Simulation summary

When Ge on In's site next to Si on In's site in bixbyite In2O3 in Ia-3 (charge +2, on the In site with 6 O at 2.13 to 2.23 Å, atom: Si with 4 O at 1.66 to 1.70 Å, part of the defect) is calculated with DFT-r2SCAN, the ground-state q<sub>Bader</sub>(Si) is 3.19 e. We ran r2SCAN on r2SCAN+rVV10 geometries on a Si atom (in Cl5Si2; bonded to 3 Cl and Si) of reacted Si2Cl6 (split into Cl5Si2 (on Co) and Cl (on Co and Si)) on CoSi<sub>2</sub>(111) (bare, Si-Co-Si termination) (θ = 0.91 nm⁻²) (remark: other products may be lower) and found that its Bader atomic charge q(Si) in the electronic ground state is 2.00 e, its Bader charge on core-ionised Si, counting the hole's positive charge is 1.37 e and its Bader electron gain ΔN of the adsorbate in response to core ionization (overestimates the transferred charge) is 0.61. When a surface Si atom (bonded to H and Si, and to 2 O of the adsorbate; 1.2 Å above the adsorbate-free surface's top heavy atom) beside reacted RuO4 (split into O2Ru (on Si) and 2 × O (on Si)) on Si(100)-(2×1), with one H on each dimer atom (coverage 0.85 per nm²) is calculated with r2SCAN on r2SCAN+rVV10 geometries (remark: other products may be lower), the Bader atomic charge q(Si) in the electronic ground state is 2.25 e and the Bader charge on core-ionised Si, counting the hole's positive charge is 1.71 e. We ran DFT-r2SCAN on Si migration by the interstitial mechanism in WN in Pm-3m (remark: a structure wasn't relaxed in its final electronic state) and found that its Bader charge on Si at the saddle point is -0.15 e, its μ(Si) at the transition state is 0.0 μ_B, its defect relaxation volume in the saddle-point configuration is 16.2 Å³, its minimum Si-W distance at the transition state is 2.28 Å and its minimum Si-N distance at the transition state is 2.86 Å. When substitutional Si on the Ga site at the (111) intrinsic stacking fault in GaSb (gallium(III) antimonide) in F-43m (in the q = +1 charge state) is calculated with DFT-r2SCAN, the QTAIM charge of Si in the site adjacent to the fault plane is 0.17 e, the distance between silicon and its closest atom, for Si on the site nearest the fault plane is 2.624 Å, the Bader charge of Si far from the fault is 0.17 e and the nearest-neighbor distance of Si far from the fault is 2.625 Å. When a Si atom (in H8NSi3; bonded to 3 H and N; Si-N 1.77 Å) of reacted trisilylamine (split into H8NSi3 (on O and Zn) and H (on Ga)) on bare a-InGaZnO<sub>4</sub> surface (θ = 0.86 nm⁻²) is calculated with r2SCAN on r2SCAN+rVV10 geometries (remark: one small patch, and a learned potential made the glass; other products may be lower), the Bader atomic charge q(Si) in the electronic ground state is 2.72 e, the Bader charge on core-ionised Si, counting the hole's positive charge is 1.95 e and the Bader electron gain ΔN of the adsorbate in response to core ionization (overestimates the transferred charge) is 0.18. We ran r2SCAN on r2SCAN+rVV10 geometries on a Si atom (in ClH7HfN3Si; bonded to 2 H, 2 N and Cl) of the adsorbed product of the step Hf-N-H* + SiH2Cl2 → Hf-N-SiH2Cl* + HCl (earlier: HfCl4 binds at N-H and loses Cl as HCl, then NH3 replaces the grafted group's Cl with NH2, releasing HCl (three times)) on β-Si3N4(0001) with 6.0 NH2 and 6.0 NH per nm² (coverage 0.67 per nm²) (remark: the product may have lower forms) and found that its Bader atomic charge q(Si) in the electronic ground state is 2.82 e, its Bader charge on core-ionised Si, counting the hole's positive charge is 2.25 e and its Bader electron gain ΔN of the adsorbate in response to core ionization (overestimates the transferred charge) is 0.16. When substitutional Si on the Ta site in amorphous Ta<sub>36</sub>Si<sub>14</sub>N<sub>50</sub> (mean across local environments, one per site) is calculated with DFT-r2SCAN (remark: a learned potential made the glass), the Bader effective charge of Si, positive for electron loss is 2.38 e, the V<sub>B</sub>(Si) is 5.8 Å³, the magnetic moment per Si atom is 0.0 μ_B and the NN distance around Si is 1.85 Å. We ran r2SCAN on r2SCAN+rVV10 geometries on a Si atom (bonded to 3 H and N, and to Si and Ti of the surface) of intact adsorbed trisilylamine on clean C54-TiSi<sub>2</sub>(001) (θ = 0.64 nm⁻²) (remark: the thin slab distorts; the surface is metastable, as it has a lower form; at best metastable, as a reacted form is lower; a bond of the surface opens) and found that its Bader atomic charge q(Si) in the electronic ground state is 2.00 e, its Bader charge on core-ionised Si, counting the hole's positive charge is 1.08 e and its Bader electron gain ΔN of the adsorbate in response to core ionization (overestimates the transferred charge) is 1.04. When a surface Si atom (bonded to 3 O, and to O of the adsorbate; 1.6 Å below the adsorbate-free surface's top heavy atom) beside reacted Hf(OMe)4 (split into C3H9HfO3 (on O and Si) and CH3O (on Si)) on dried amorphous SiO<sub>2</sub> substrate with exposed, strained silicon sites and 1.4 × 10¹⁴ free OH groups per cm² (θ = 0.69 nm⁻²) is calculated with r2SCAN on r2SCAN+rVV10 geometries (remark: one small patch, and a learned potential made the glass; the surface is metastable, as it has a lower form; other products may be lower), the Bader atomic charge q(Si) in the electronic ground state is 3.22 e and the Bader charge on core-ionised Si, counting the hole's positive charge is 3.42 e. When the point defect F<sub>O</sub> in hafnon (hafnium orthosilicate) (charge +1, atom: Si with 3 O at 1.59 Å and 1 F at 1.68 Å, 1.7 Å from the defect) is calculated with DFT-r2SCAN, the ground-state q<sub>Bader</sub>(Si) is 3.19 e and the Δq<sub>Bader</sub>(Si) relative to the pristine bulk is 0.00 e. When a Si atom (bonded to 2 H and 2 Cl, and to N of the surface) of intact adsorbed SiH2Cl2 on pristine TiN(100) (θ = 0.86 nm⁻²) is calculated with r2SCAN on r2SCAN+rVV10 geometries (remark: at best metastable, as a reacted form is lower), the Bader atomic charge q(Si) in the electronic ground state is 2.78 e, the Bader charge on core-ionised Si, counting the hole's positive charge is 1.80 e and the Bader electron gain ΔN of the adsorbate in response to core ionization (overestimates the transferred charge) is 1.04. We ran r2SCAN on r2SCAN+rVV10 geometries on a Si atom (bonded to N and 3 C; one of 2 alike) of intact adsorbed SiMe3(NHSiMe3) on clean (110) surface of molybdenum (θ = 0.89 nm⁻²) (remark: the hole is probably overscreened in this small cell) and found that its Bader charge on core-ionised Si, counting the hole's positive charge is 2.08 e and its Bader electron gain ΔN of the adsorbate in response to core ionization (overestimates the transferred charge) is 0.45. We ran r2SCAN on r2SCAN+rVV10 geometries on a Si atom (in ClSi; bonded to Cl, and to 3 Cu of the surface) of reacted SiCl2 (split into ClSi (on Cu) and Cl (on Cu)) on clean (111) surface of copper (θ = 1.14 nm⁻²) (remark: other products may be lower) and found that its Bader atomic charge q(Si) in the electronic ground state is 1.01 e, its Bader charge on core-ionised Si, counting the hole's positive charge is 0.24 e and its Bader electron gain ΔN of the adsorbate in response to core ionization (overestimates the transferred charge) is 1.56. When the H<sub>i</sub>–H<sub>i</sub> center in 4H-carborundum (4H polytype, charge state 0) is calculated with DFT-r2SCAN, the avg. Bader charge (3 Si sites, 2.0 Å from defect center) is 2.71 e, the avg. Bader charge (2 C sites, 2.1 Å from defect center) is -2.69 e, the q<sub>Bader</sub>(C) for one atom 2.2 Å from the defect center is -2.69 e, the avg. Bader charge (3 C sites, 2.3 Å from defect center) is -2.69 e, the avg. Bader charge (3 Si sites, 2.5 Å from defect center) is 2.72 e and the avg. Bader charge (2 Si sites, 3.7 Å from defect center) is 2.74 e. When a Si atom (in C3H9Si; bonded to 3 C, and to O of the surface) of reacted SiMe3(NHSiMe3) (split into C3H9Si (on O) and C3H10NSi (on Hf)) on clean (-111)-oriented monoclinic HfO<sub>2</sub> surface (θ = 0.76 nm⁻²) is calculated with r2SCAN on r2SCAN+rVV10 geometries (remark: other products may be lower), the Bader atomic charge q(Si) in the electronic ground state is 2.90 e, the Bader charge on core-ionised Si, counting the hole's positive charge is 2.23 e and the Bader electron gain ΔN of the adsorbate in response to core ionization (overestimates the transferred charge) is 0.25.